Simulation summary

Within WC, orthorhombic AgCuSn2 (Pnnm, orthorhombic) is found to have a formation energy of 0.06 eV/atom.
Within SevenNet-0 (machine-learned potential), rhombohedral sodium hexafluoroarsenate (R-3, rhombohedral) is found to have a formation energy of -2.34 eV/atom.
Zr10Pb7 (P-31m) was studied in PET-OMat-S (machine-learned potential), where its formation energy equals -0.27 eV/atom.
Within PBE, TmMn6S8 (P1) is found to have a formation energy of -1.01 eV/atom.
monoclinic NiCrPO5 (C2/c, monoclinic) was studied in PBE+U, where its formation energy equals -2.30 eV/atom.
Within SevenNet-0+D3(BJ) (machine-learned potential), monoclinic Li6LaYP4 (P2/m, monoclinic) is found to have a formation energy of -1.07 eV/atom.
Mg3ZnO4 (P4/mmm) was studied in SevenNet-l3i5+D3(BJ) (machine-learned potential), where its formation energy equals -2.47 eV/atom.
ZrSi5C2Ge4 (Cm) was studied in PBE, where its formation energy equals 0.14 eV/atom.